First-principles data

3C-SiC, Pt substitutional on Si, charge +1, 1 unpaired electron / r²SCAN (remark: rough, as its electronic state depends on the k-points; sensitive to a small gap between the defect's levels) / Pt–C bond-stretching force constant (3 nearest C neighbours) 9.3 eV/Å² / Pt–C stretching force constant for the 4th nearest C atom 7.2 eV/Å²